At the LAK on r2SCAN geometries level, an O atom (bonded to 3 Ga; 3.81 Å from the defect) at an O vacancy (charge +2; the missing O was bonded to 3 Ga; nearest metals Ga at 2.1 Å, Ga at 2.4 Å, Ga at 3.0 Å, Ga at 3.2 Å and Ga at 3.5 Å) in am-Ga2O3 (remark: such values missed their lab check; a learned potential made the glass; the structure isn't a minimum in HSE06; includes a lasting rearrangement of the glass) shows a C_Q(¹⁷O) of 5.77 MHz. According to DFT-r2SCAN, copper on an aluminum site at an antiphase domain boundary lying on (110) in IrAl in Pm-3m, no. 221 (fault vector 1/2[1-11], slid laterally off the ideal configuration) has a Bader charge of Cu at the site nearest the fault plane of 0.20 e, a shortest interatomic distance from Cu at the site adjacent to the fault plane (closest site) of 2.581 angstrom, a copper Bader net charge away from the fault (bulk-like site) of 0.29 e, a nearest-neighbor distance of Cu far from the fault of 2.616 angstrom and a relaxation volume at a bulk-like site far from the fault plane of -1.9 Å^3. At the LAK on r2SCAN geometries level, an In atom (neighbours O at 2.07, 2.11, 2.15, 2.19, 2.28 and 2.54 Å; nearest metal Ga at 3.12 Å; 5.23 Å from the defect) at an O vacancy (charge +1; the missing O was bonded to 3 In; nearest metals In at 2.1 Å, In at 2.3 Å, In at 3.0 Å, Zn at 3.4 Å and Zn at 3.4 Å) in amorphous In-Ga-Zn-O (In:Ga:Zn = 3:1:2) (remark: not checked against measurements; a learned potential made the glass; it may ionize in a larger cell; the isotropic part lacks core polarization; this form is never the stable one in HSE06) shows a ¹¹⁵In isotropic hyperfine coupling constant of 72.6 MHz, a principal hyperfine parameter Aii of ¹¹⁵In (smallest in magnitude) of 71.1 MHz, a principal value of A(¹¹⁵In) with the second-largest magnitude of 71.6 MHz and a ¹¹⁵In hyperfine interaction along the principal axis of strongest coupling of 75.2 MHz. At the r2SCAN+rVV10 level, aniline adsorbed on native oxide of Co metal (wurtzite CoO(0001) model, 5.7 bridging OH groups per nm²) (cell footprint 1.40 nm²) (remark: includes a rearrangement of the surface) shows a nearest-neighbour distance from the molecule's N to surface Co of 2.07 angstrom, a nearest-neighbour distance from the molecule's H to surface O of 1.69 angstrom, a maximum relative elongation of the molecule's N–H bonds on adsorption of 4 % and a net Bader charge on the adsorbed molecule of 0.07 e. According to transition-state theory on optB88-vdW//r2SCAN+rVV10, the reaction C6H6N* + H2 → aniline + H* at a full inhibitor layer of aniline (bound by aniline → C6H6N* + ½ H2; 5.4 per nm²) on clean Cu(111) (supercell area 1.48 nm², p_gas = 10 Pa) (remark: r2SCAN+rVV10 missed its lab check on layers' densities and losses) has an Arrhenius desorption energy E_des of the gaseous product, T = 250 °C of 0.82 eV and a log10 of the rate coefficient for desorption of the gaseous product in s⁻¹ at 250 °C of 10.6. According to DFT-r2SCAN, Mg_Zr at the (111) CTB with a cation twin plane in zirconium nitride in Fm-3m, no. 225 has a Bader charge of Mg at the site nearest the fault plane of 1.72 e, a shortest interatomic distance from Mg at the site adjacent to the fault plane (closest site) of 2.343 angstrom, a magnesium Bader net charge away from the fault (bulk-like site) of 1.73 e, a nearest-neighbor distance of Mg far from the fault of 2.261 angstrom and a relaxation volume at a bulk-like site far from the fault plane of -2.9 Å^3. According to HSE06 on r2SCAN geometries, an O atom (neighbours Ga at 1.88 Å (which has 4 O), Ga at 1.96 Å (4 O), In at 2.16 Å (6 O), In at 2.44 Å (4 O); 4.36 Å from the defect) at an O vacancy holding one H (charge 0; as H on metal; the missing O was bonded to 1 Ga and 2 Zn; nearest metals Ga at 1.7 Å, Zn at 2.1 Å, In at 2.6 Å, Zn at 3.0 Å and Zn at 3.4 Å) in amorphous InGaZnO4 (remark: not checked against measurements; a learned potential made the glass; this form is never the stable one in HSE06) has an isotropic component of the ¹⁷O hyperfine tensor of -90.0 MHz, a smallest-magnitude principal value of the ¹⁷O hyperfine tensor of -79.0 MHz, an intermediate-magnitude ¹⁷O A-tensor principal component of -79.0 MHz and a ¹⁷O hyperfine principal value (largest in magnitude) of -111 MHz. According to rev-vdW-DF2 on r2SCAN+rVV10 geometries, one hafnium atom on an unsupported 1H-WSe2 monolayer with a pair of selenium vacancies stacked directly above one another in the two faces (remark: not checked against measurements; leaving the opening costs more) has a ΔE‡ for passage through the sheet, relative to the landing site of 3.06 eV. According to DFT-r2SCAN, an extra Mo atom in amorphous SiOₓ with x = 1.5 (charge +1, Fermi level at mid-gap, mean over cells' lowest sites) (remark: not checked against measurements; the glass is a bond-switching model; the glass settled further in some cells) has an E_sol vs. bulk Mo of 4.12 eV and a solution energy (atomic Mo reference) of -1.50 eV. At the rev-vdW-DF2 level, PF3 adsorbed on Ru/Si-terminated CsCl-type RuSi(110) (0.97 nm² of surface per periodic cell) (remark: not checked against measurements) shows a ΔE_ads per adsorbate (mean, 1.0 nm^-2, negative = exothermic) of -1.55 eV, a ΔE_ads per adsorbate (mean, 2.1 nm^-2, negative = exothermic) of -1.55 eV, a ΔE_ads per adsorbate (mean, 3.1 nm^-2, negative = exothermic) of -1.54 eV, a ΔE_ads per adsorbate (mean, 4.1 nm^-2, negative = exothermic) of -1.50 eV, a ΔE_ads per adsorbate (mean, 5.1 nm^-2, negative = exothermic) of -1.24 eV and a ΔE_ads per adsorbate (mean, 6.2 nm^-2, negative = exothermic) of -0.90 eV. At the r2SCAN+rVV10 level, a single S interstitial in the interior of a freestanding, 4% biaxially tensile-strained 2H-WS2 monolayer shows a stable charge state at midgap Fermi level of 0.00 e. At the ωB97M-V//ωB97X-D3(BJ) level, the gas-phase dissociation SnMe3Ph⁺ → SnMe3 + Ph⁺ (remark: not checked against measurements) shows a dissociation energy D_0 of 3.10 eV. At the transition-state theory on optB88-vdW//r2SCAN+rVV10 level, the reaction [C2H3O2]* + MoOCl4 → Cl* + [C2H3O2]MoOCl3 at a full inhibitor layer of acetic acid (bound by AcOH + OH* → C2H3O2* + H2O; 3.4 per nm²), less one molecule per cell, on amorphous SiO2 with 4.1 OH per nm² (1.45 nm² cell, gas at 10 Pa) (remark: not checked against measurements; from a constrained structure, not a true saddle; one patch of a glass that a learned potential made; the slab has a lower form; with estimated vibrations) shows a log10 of the first-order rate constant for reaction of the adsorbed species, in s⁻¹, at 400 °C of -0.5. According to DFT-PBEsol, a coherent rutile TiO2/ZrO2 multilayer with periodic (110) stacking (2 + 1 cation planes per period, relaxed to zero stress, P-1, axes of the ideal rutile cell chosen so that a ≤ b) (remark: not checked against measurements; the rutile cell can't hold a distortion that may lower it) has an a-axis lattice constant of 4.708 angstrom, a b of 4.721 angstrom, a unit-cell edge length c of 3.068 angstrom, a cell volume per formula unit of 34.07 Å^3 and a largest cell-angle deviation Δθ_max from 90° of 1.8 °. At the scalar-relativistic r2SCAN level, an isolated Ca⁰–W⁰ atom pair (lowest electronic state found, relative to the separated-atom limit) (remark: not checked against measurements) shows a potential energy of interaction with the atoms 0.3 Å apart of 8435.3 eV, a potential energy of interaction with the atoms 0.35 Å apart of 5630.7 eV, a potential energy of interaction with the atoms 0.4 Å apart of 3865.4 eV, a potential energy of interaction with the atoms 0.45 Å apart of 2703.7 eV, a potential energy of interaction with the atoms 0.5 Å apart of 1937.3 eV and a potential energy of interaction with the atoms 0.6 Å apart of 1066.3 eV. At the r2SCAN+rVV10 level, Hf(NMe2)4 adsorbed on amorphous HfO2 with 6.7 OH per nm² (0.84 intact molecules per nm²) (remark: one small patch, and a learned potential made the glass; at best metastable, as a reacted form is lower in r2SCAN+rVV10; a bond of the surface opens) shows an adsorption-induced deformation energy of the surface of 1.01 eV, an E_def(adsorbate) of 1.20 eV, a ΔE_int of the deformed adsorbate and slab of -4.36 eV and a nonlocal correlation contribution to the adsorption energy (dispersion) of -0.70 eV. At the ωB97M-V//ωB97X-D3(BJ) level, gaseous Ge(NMe2)2 (name: bis(dimethylamido)germanium) shows an energy of the optimised cation relative to the vertically ionised molecule of -0.31 eV. At the r2SCAN+rVV10 level, the reaction B-O + NH3 → B-NH2 + H-O of one molecule with one B-O bond in borophosphosilicate glass (Si28B6P4O75, B:P:Si = 3:2:14) (at one 1.38 Å bond picked for a low transition state, with the attacked B bonded to 3 O, and the leaving O to 1 B and 1 P at an angle of 140° to the bond, at the transition state) (remark: the glass is a bond-switching model; other bonds change too) shows an imaginary frequency ωi of the unstable mode in an otherwise rigid glass of 141 cm-1, an internuclear distance r between the attacked boron and the leaving oxygen of 2.51 angstrom, a B(attacked)–N(molecule) distance of 1.56 angstrom, a distance of the transferred hydrogen atom from the molecule's nitrogen atom of 1.04 angstrom and a r(leaving O···transferred H) of 1.78 angstrom. At the HSE06//r2SCAN+rVV10 level, monolayer MoS2, after adsorbing 8.6 Cl per nm² (1.40 nm² cell) (remark: a rebuilt layer, which a real surface needn't reach) shows a HOMO level of the slab relative to vacuum of -7.62 eV and a conduction band minimum of the slab relative to vacuum of -7.11 eV. At the RPBE//rev-vdW-DF2 level, C2H2(ads) → CHC(ads) + H(ads) on Si-terminated RhSi(011) (MnP type, axes b < a < c) (remark: not checked against measurements) shows a ΔE_rxn (species adsorbed separately) of 0.77 eV. At the HSE06 ΔSCF on r2SCAN+rVV10 geometries level, a C atom (bonded to O and Cr; one of 5 alike) of intact adsorbed Cr(CO)6 on clean Si(100)-p(2×2) surface with asymmetric dimers (surface coverage 0.85 nm⁻²) (remark: its lab check passed, but had no case like this; less sure, as electrons probably drifted into a level that the hole pulls down) shows a BE(C 1s) relative to E_vac of the surface prior to adsorption (single-line experimental calibration) of 292.36 eV. At the r2SCAN-D4/SMD//B3LYP-D4 with no outer waters level, the aqueous conversion of [Co(C3H4N2)(H2O)5]²⁺ (octahedral, quartet, ligand bound by 1 ring N, protonated at ring N) to [Co(C3H4N2)(H2O)4]²⁺ (trigonal bipyramidal, quartet, ligand bound by 1 ring N, protonated at ring N) (balanced by liquid water; ligand, in any protonation state: imidazole) (remark: not checked against measurements) shows a change in standard Gibbs free energy at 25 °C of 22.6 kJ mol⁻¹. At the DFT (LDA) level, polar orthorhombic (Pca21) Hf0.5Zr0.5O2 with Sr on 6.25% of the cation sites and compensating vacancies on 3.12% of the O sites ((001) film at -2% biaxial strain, one quasi-random Hf15Zr15Sr2O62 cell, single domain, axis 1 the long one and 3 along the polarization as counted from fluorite) (remark: not checked against measurements) shows an e31 of -0.32 C m⁻², an e32 of -2.05 C m⁻², an e15 of 0.06 C m⁻² and an e24 of 0.67 C m⁻². According to harmonic transition-state theory on optB88-vdW//rev-vdW-DF2, the reaction Al(CH3CH(CH2)CH3)3F* → Al(CH3CH(CH2)CH3)2F* + CH3CH(CH2)CH3* on Al-terminated Al3Ti(110) (remark: the same calculation in rev-vdW-DF2 missed its lab check on barriers; an earlier saddle may be higher; only an estimate, as no saddle converged) has a 200 °C forward rate constant, log10(k/s⁻¹) of 8.4, a 300 °C forward rate constant, log10(k/s⁻¹) of 9.3, a 400 °C forward rate constant, log10(k/s⁻¹) of 9.9 and a log10 kb (s⁻¹ per site, unit coverages) at 300 °C of 8.7.